DFT results

1. hexafluorobutadiene adsorbed on Si(100)-(2×1), with one F on each dimer atom, coverage 0.85 per nm², reacted: split into C4F5 (on Si) and F (on Si), 1 C-F bond opened: r2SCAN+rVV10 (remark: not checked against measurements; other products may be lower) adsorption energy with surface reaction, referenced to the gas-phase molecule (exothermic negative) -3.00 eV
2. hexafluorobutadiene adsorbed on aminated monoclinic HfO2(001), with 3.8 bridging NH2 and 3.8 bridging OH per nm², coverage 0.95 per nm², reacted: split into C4F5 (on O) and F (on Hf), 1 C-F bond opened: rev-vdW-DF2//r2SCAN+rVV10 (remark: not checked against measurements; the surface is metastable, as it has a lower form; other products may be lower) adsorption energy with surface reaction, referenced to the gas-phase molecule (exothermic negative) -1.88 eV
3. CF2 on the clean TiO2-terminated tetragonal SrTiO3(001) surface, coverage 0.83 per nm², reacted: split into CF (on O and Ti) and F (on Sr and Ti), 1 C-F bond opened: RPBE-D3//r2SCAN+rVV10 (remark: not checked against measurements; the real surface's reconstruction is left out; other products may be lower) adsorption energy with surface reaction, referenced to the gas-phase molecule (exothermic negative) -3.11 eV
4. CF2 on Ge(100)(2×1) with a single SH and a single H on each dimer, the SH groups aligned on one side of the row, coverage 0.78 per nm², reacted: CHF2 (with H from the surface, on Ge): ωB97M-V//r2SCAN+rVV10 (remark: not checked against measurements; other products may be lower) adsorption energy with surface reaction, referenced to the gas-phase molecule (exothermic negative) -2.53 eV
5. MoCl5 on bare, buckled-dimer Si0.5Ge0.5(100) with p(2×2) periodicity, coverage 0.82 per nm², reacted: split into MoCl3 (on Ge and Si) and 2 × Cl (on Si), 2 Mo-Cl bonds opened: rev-vdW-DF2//r2SCAN+rVV10 (remark: the same calculation in r2SCAN+rVV10 missed its lab check; one random arrangement of the alloy; other products may be lower) adsorption energy with surface reaction, referenced to the gas-phase molecule (exothermic negative) -3.65 eV
6. GeH4 on clean β-Si3N4(0001), coverage 0.67 per nm², reacted: split into GeH3 (on N and Si) and H (on Si), 1 Ge-H bond opened: HSE06-D3//r2SCAN+rVV10 (remark: not checked against measurements; the surface is metastable, as it has a lower form; other products may be lower) adsorption energy with surface reaction, referenced to the gas-phase molecule (exothermic negative) -3.64 eV